Computed values

r2SCAN run on MgMoF6 [R-3], bands: r2scan finished: bandwidth W of the frontier d states = 0.19 eV, largest hopping integral in the frontier d bands = 0.019 eV, on-site energy spread within the frontier d manifold = 0.06 eV